{"formula": "interstitial C at the coincidence interface of C54 TiSi2(001) with N-terminated wurtzite AlN(000-1)", "case": "one solute atom per 0.79 nm², matched at 4:9 surface cells, rotated by 0.1°, AlN strained by 2.5% and 1.9%, with a the shortest axis and c the longest", "xc": "r2SCAN", "remark": "not checked against measurements; an idealized interface, with no sites tried inside the AlN", "energy of the solute at its most stable segregation site minus that at an interstitial site in bulk TiSi₂ [eV]": -2.36}